{"compound": "rock-salt ZrN", "system": "neutral H_i center, in the nitrogen-rich limit, using a cell of 32 atoms", "method": "LDA", "remark": "doubtful: it includes the strain energy of another functional's geometry", "E_form [eV]": 1.0}
{"compound": "AuSiAs", "space_group": "P1, No. 1", "system": "neutral V_Si center, vs. pure elements, 36 atoms/cell", "method": "r2SCAN", "E_form [eV]": 3.0}
{"compound": "Ge6Si5C3", "space_group": "Cm, No. 8", "system": "neutral C_Ge center (site 3 of 6), vs. pure elements, 28 atoms/cell", "method": "PBEsol", "E_form [eV]": 1.4}
{"compound": "GeSi15", "space_group": "Pmm2", "system": "neutral Si vacancy (site 4 of 11), 32-atom cell, Si-rich", "method": "PBEsol", "E_form [eV]": 3.2}
{"compound": "Rb5AuO2Po", "space_group": "P4/mmm, No. 123", "system": "neutral V_Rb center (10-fold site), vs. pure elements, 36 atoms/cell", "method": "PBEsol", "E_form [eV]": 1.9}
{"compound": "NaBaNb2O6", "space_group": "Cmmm, No. 65", "system": "neutral O_i center, vs. pure elements, 30 atoms/cell", "method": "MS-PBEl", "remark": "doubtful: it includes the strain energy of another functional's geometry", "E_form [eV]": -0.9}
{"compound": "Sr2ScRuO6", "space_group": "C2/m, No. 12", "system": "neutral V_O center (5-fold site), vs. pure elements, 30 atoms/cell", "method": "r2SCAN+D3(BJ)", "remark": "not the ground state; doubtful: it includes the strain energy of another functional's geometry", "E_form [eV]": 4.1}
{"compound": "Mn6Co5Pt", "space_group": "Immm, No. 71", "system": "neutral V_Co center (site 2 of 3), vs. pure elements, 24 atoms/cell", "method": "PET-OMat-S (machine-learned potential)", "E_form [eV]": 1.6}
{"compound": "Cd5S3Te2", "space_group": "Cm", "system": "neutral S vacancy (site 2 of 3), 30-atom cell, from the pure elements", "method": "r2SCAN", "E_form [eV]": 3.0}
{"compound": "KSrNb2O6F", "space_group": "Immm, No. 71", "system": "neutral V_Nb center, vs. pure elements, 44 atoms/cell", "method": "r2SCAN", "E_form [eV]": 13.7}
{"compound": "Sr2ZnNSb", "space_group": "P21/m, No. 11", "system": "neutral Sb_Zn center, vs. pure elements, 30 atoms/cell", "method": "HSE06", "remark": "doubtful: it includes the strain energy of another functional's geometry", "E_form [eV]": 1.8}
{"compound": "CaLa2InO", "space_group": "P4/mmm, No. 123", "system": "neutral Ca_La center, vs. pure elements, 30 atoms/cell", "method": "r2SCAN+D3(BJ)", "E_form [eV]": -0.1}
{"compound": "Mn3Pd12Sb", "space_group": "P4/mmm, No. 123", "system": "neutral Sb_Mn center (site 2 of 2), vs. pure elements, 32 atoms/cell", "method": "r2SCAN", "E_form [eV]": -0.1}
{"compound": "ScHfIrRh", "space_group": "F-43m, No. 216", "system": "neutral V_Rh center, vs. pure elements, 32 atoms/cell", "method": "PBEsol", "E_form [eV]": 1.5}
{"compound": "Ir2Zn2B", "space_group": "P4/mbm, No. 127", "system": "neutral V_Ir center, vs. pure elements, 40 atoms/cell", "method": "optB88-vdW", "remark": "doubtful: it includes the strain energy of another functional's geometry", "E_form [eV]": 1.1}
{"compound": "Hf3TiC4", "space_group": "Pmmm, No. 47", "system": "neutral Ti_Hf center (site 2 of 2), vs. pure elements, 32 atoms/cell", "method": "PBEsol", "E_form [eV]": 0.4}